First-principles data

HSE06+D3 run on Li2Ca2Se3 in R-3m, rhombohedral finished: net magnetization = 0.00 μ_B/atom